Computed values

copper (110) (clean starting surface, added bromine coverage 5.6 nm⁻²), recoil ejection of Br from the surface, outermost Br atom with 2 Br-Cu bonds to the surface, 3.989 eV recoil along the outward surface normal, 0.72 nm² cell, 0 K, single trajectory / r2SCAN molecular dynamics / kinetic energy of Br along the surface normal at t = 17.16 fs 3.31 eV / kinetic energy of Br along the surface normal at t = 37.75 fs 2.28 eV / kinetic energy of Br along the surface normal at t = 62.96 fs 1.48 eV / kinetic energy of Br along the surface normal at t = 88.48 fs 1.06 eV / kinetic energy of Br along the surface normal at t = 123.79 fs 0.78 eV